Simulation summary

Within r2SCAN+rVV10, H2 adsorbed on TiN(111), with a full layer of O in the places of the next N, and H on one O in three, carrying the product of O-H* + MoF6 → O-MoF5* + HF (0.93 nm² cell) is found to have a shortest H–H distance between the molecule and the surface of 2.06 Å and a Bader net charge of the adsorbate of 0.01 e.
The reaction Ru(tmm)(CO)3 → Ru(tmm)(CO)2* + CO (Ru(tmm)(CO)3 = tricarbonyl(trimethylenemethane)ruthenium) at a full inhibitor layer of butanethiol (bound by BuSH → C4H9S* + H*; 0.8 per nm²) on bare amorphous HfO<sub>2</sub> surface (slab cell with a surface area of 1.19 nm²) was studied in HSE06-D3(BJ)//r2SCAN+rVV10 (remark: not checked against measurements; from a constrained structure, not a true saddle; one patch of a glass that a learned potential made), where its apparent activation energy relative to the separated reactants equals 0.95 eV, its surface reaction barrier starting from the adsorbed state equals 2.17 eV and its shift of the transition-state energy by the inhibitor, inhibited less uninhibited surface, each at its best site equals 0.72 eV.
H2 adsorbed on a full inhibitor layer of (dimethylamino)dimethyl(octyl)silane (bound by SiMe2(nOct)(NMe2) + H* → SiC10H23* + C2H7N; 2.8 per nm²) on non-crystalline SiO<sub>2</sub> with 4.1 surface OH groups per square nanometer (slab cell with a surface area of 1.45 nm²) was studied in rev-vdW-DF2//r2SCAN+rVV10 (remark: r2SCAN+rVV10 missed its lab check on layers' densities and losses; one patch of a glass that a learned potential made; the reference surface relaxed to a lower form; the slab has a lower form), where its energy of molecular adsorption, with negative values meaning bound equals -0.01 eV.
H2 adsorbed on a full inhibitor layer of butyltrihydroxysilane (bound by Si(nBu)(OH)3 → SiC4H11O3* + ½ H2; 5.1 per nm²) on bare Ru(0001) (1.57 nm² cell) was studied in RPBE//r2SCAN+rVV10 (remark: r2SCAN+rVV10 missed its lab check on layers' densities and losses), where its energy of molecular adsorption, with negative values meaning bound equals 0.36 eV.
Within rev-vdW-DF2//r2SCAN+rVV10, the reaction Zr(NMe2)4 → Zr(NMe2)3* + NMe2* (Zr(NMe2)4 = tetrakis(dimethylamido)zirconium) at a full inhibitor layer of butanethiol (bound by BuSH → C4H9S* + ½ H2; 6.1 per nm²) on bare tungsten(110) (slab cell with a surface area of 1.48 nm²) (remark: not checked against measurements; a surface atom is drawn up, over an unknown barrier; from a constrained structure, not a true saddle) is found to have an apparent activation energy relative to the separated reactants of 8.30 eV, a surface reaction barrier starting from the adsorbed state of 8.73 eV and a shift of the transition-state energy by the inhibitor, inhibited less uninhibited surface, each at its best site of 11.46 eV.
Within transition-state theory on r2SCAN+rVV10, HfCl4 adsorbed on a full inhibitor layer of butylsilane (bound by SiH3(nBu) → SiC4H11* + ½ H2; 6.1 per nm²), less one molecule per cell, on bare copper(111) (slab cell with a surface area of 1.48 nm²) (remark: not checked against measurements; with estimated vibrations) is found to have an activation energy for molecular desorption from the Arrhenius equation at 250 °C of 0.36 eV, a log10 of the pre-exponential for desorption of the adsorbed molecule without reaction, in s⁻¹, at 250 °C of 16.5, a log10 of the rate constant for non-dissociative desorption in s⁻¹ at 150 °C of 12.1 and a log10 of the rate constant for non-dissociative desorption in s⁻¹ at 250 °C of 13.0.